{"formula": "tetragonal Mn1 Pt9 Ta2", "sg": "P4/mmm", "xc": "r²SCAN", "first-neighbor distance r(Ta–Pt) [Å]": 2.70, "Pt–Pt nearest-neighbor distance [Å]": 2.78, "first-neighbor distance r(Mn–Pt) [Å]": 2.80}
{"formula": "orthorhombic Ag1 Li1 O4 Pu1", "sg": "Imma", "xc": "r2SCAN+U", "first-neighbor distance r(Pu–O) [Å]": 1.85, "first-neighbor distance r(Li–O) [Å]": 2.01, "first-neighbor distance r(Ag–O) [Å]": 2.14}
{"formula": "monoclinic C5H6N2OS", "sg": "P2_1/c", "xc": "r2SCAN+rVV10", "first-neighbor distance r(H–N) [Å]": 1.03, "first-neighbor distance r(C–H) [Å]": 1.08, "first-neighbor distance r(C–O) [Å]": 1.24, "first-neighbor distance r(C–N) [Å]": 1.35, "C–C nearest-neighbor distance [Å]": 1.36, "first-neighbor distance r(C–S) [Å]": 1.67}
{"formula": "orthorhombic Bi1 Cl2 K1 O4 S1", "sg": "P2_12_12_1", "xc": "r²SCAN", "first-neighbor distance r(S–O) [Å]": 1.47, "first-neighbor distance r(Bi–O) [Å]": 2.36, "first-neighbor distance r(Bi–Cl) [Å]": 2.51, "first-neighbor distance r(K–O) [Å]": 2.78}
{"formula": "orthorhombic Al1 Pt2 Sr2 Zn1", "sg": "Ibam", "xc": "r²SCAN", "first-neighbor distance r(Pt–Al) [Å]": 2.52, "first-neighbor distance r(Pt–Zn) [Å]": 2.62, "first-neighbor distance r(Sr–Pt) [Å]": 3.26}
{"formula": "monoclinic Ag2 Au8 Pd1", "sg": "C2/m", "xc": "r²SCAN", "Au–Au nearest-neighbor distance [Å]": 2.87, "first-neighbor distance r(Pd–Au) [Å]": 2.87, "first-neighbor distance r(Ag–Au) [Å]": 2.88}
{"formula": "Ca2Ag3InAl4", "sg": "P-4m2", "xc": "r²SCAN", "first-neighbor distance r(Ag–Al) [Å]": 2.53, "first-neighbor distance r(In–Al) [Å]": 2.73, "first-neighbor distance r(Ca–Al) [Å]": 3.31}
{"formula": "trigonal Hf1 Mo1 O6 Ta1", "sg": "P-31c", "xc": "r2SCAN+U", "first-neighbor distance r(Ta–O) [Å]": 1.99, "first-neighbor distance r(Hf–O) [Å]": 2.08, "first-neighbor distance r(Mo–O) [Å]": 2.17}
{"formula": "orthorhombic Ag1 Pt1 Sn2 Sr2", "sg": "Pmc2_1", "xc": "r²SCAN", "first-neighbor distance r(Pt–Sn) [Å]": 2.75, "first-neighbor distance r(Ag–Sn) [Å]": 2.86, "first-neighbor distance r(Sr–Ag) [Å]": 3.27, "first-neighbor distance r(Sr–Pt) [Å]": 3.27}
{"formula": "trigonal Ac1 Mg1 O6 Tc1", "sg": "P312", "xc": "r²SCAN", "first-neighbor distance r(Tc–O) [Å]": 1.87, "first-neighbor distance r(Mg–O) [Å]": 2.04, "first-neighbor distance r(Ac–O) [Å]": 2.52}
{"formula": "monoclinic Fe1 Mo2 Ti8", "sg": "C2/m", "xc": "r²SCAN", "first-neighbor distance r(Ti–Fe) [Å]": 2.40, "first-neighbor distance r(Ti–Mo) [Å]": 2.60}
{"formula": "double perovskite Ca2CrTaO6", "xc": "r2SCAN+U", "first-neighbor distance r(Ta–O) [Å]": 1.98, "first-neighbor distance r(Cr–O) [Å]": 1.99, "first-neighbor distance r(Ca–O) [Å]": 2.34}
{"formula": "monoclinic Cl4 I2 Rb2 Ru1", "sg": "C2/m", "xc": "r2SCAN+rVV10", "first-neighbor distance r(Ru–Cl) [Å]": 2.34, "first-neighbor distance r(Ru–I) [Å]": 2.70, "first-neighbor distance r(Rb–Cl) [Å]": 3.46}
{"formula": "monoclinic Ba6 S5 Te1", "sg": "C2/m", "xc": "r2SCAN+rVV10", "first-neighbor distance r(Ba–S) [Å]": 3.11, "first-neighbor distance r(Ba–Te) [Å]": 3.38}
{"formula": "Bi3In5S12", "sg": "Ia-3d", "xc": "r2SCAN+rVV10", "first-neighbor distance r(In–S) [Å]": 2.44, "first-neighbor distance r(Bi–S) [Å]": 2.98}
{"formula": "NbRuIr2", "sg": "P4/mmm", "xc": "r²SCAN", "Ir–Ir nearest-neighbor distance [Å]": 2.74, "first-neighbor distance r(Nb–Ru) [Å]": 2.74}
{"formula": "rhombohedral Pd5 Zn1", "sg": "R32", "xc": "r²SCAN", "Pd–Pd nearest-neighbor distance [Å]": 2.73, "first-neighbor distance r(Pd–Zn) [Å]": 2.74}
{"formula": "cubic Al16 Ir7 Zr6", "sg": "Fm-3m", "xc": "r²SCAN", "first-neighbor distance r(Ir–Al) [Å]": 2.51, "first-neighbor distance r(Zr–Al) [Å]": 2.86}
{"formula": "orthorhombic Al1 S2 Zr6", "sg": "Pnnm", "xc": "r²SCAN", "first-neighbor distance r(Zr–S) [Å]": 2.64, "first-neighbor distance r(Zr–Al) [Å]": 2.78}
{"formula": "Sc6Ru2Bi", "sg": "Immm", "xc": "r²SCAN", "first-neighbor distance r(Sc–Ru) [Å]": 2.55, "first-neighbor distance r(Ru–Bi) [Å]": 3.02, "first-neighbor distance r(Sc–Bi) [Å]": 3.04}
{"formula": "YHf2Pt2", "sg": "I4/mmm", "xc": "r²SCAN", "Pt–Pt nearest-neighbor distance [Å]": 2.61, "first-neighbor distance r(Hf–Pt) [Å]": 2.67, "first-neighbor distance r(Y–Pt) [Å]": 3.47}
{"formula": "CoSbS", "sg": "Pbca", "xc": "r²SCAN", "first-neighbor distance r(Co–S) [Å]": 2.29, "first-neighbor distance r(Co–Sb) [Å]": 2.50}
{"formula": "La4SnGeTe2", "sg": "P2/m", "xc": "r2SCAN+rVV10", "first-neighbor distance r(La–Ge) [Å]": 3.11, "first-neighbor distance r(La–Sn) [Å]": 3.19, "first-neighbor distance r(La–Te) [Å]": 3.28}
{"formula": "monoclinic Ga1 Pt1 Zn2", "sg": "C2/m", "xc": "r²SCAN", "first-neighbor distance r(Pt–Zn) [Å]": 2.49, "first-neighbor distance r(Pt–Ga) [Å]": 2.57}